Simulation summary

Within DFT-r2SCAN, an In atom (bonded to 4 O; 3.81 Å from the defect) at interstitial H (charge +1; as a hydroxyl; nearest metals Ga at 2.4 Å, In at 2.7 Å, Zn at 2.9 Å, In at 2.9 Å and Zn at 3.2 Å) in InGaZnO4 (amorphous, low density, 4.75 g/cm³) (remark: not checked against measurements; a learned potential made the glass; without the cell's charged background, about 0.2 eV higher per unit of positive charge; with the core hole its sign may differ) is found to have a ΔE_B(In 1s, initial state) with respect to the pristine-film In average of 0.47 eV and an initial-state chemical shift of the In 1s XPS binding energy from the same atom's defect-free value of 0.08 eV.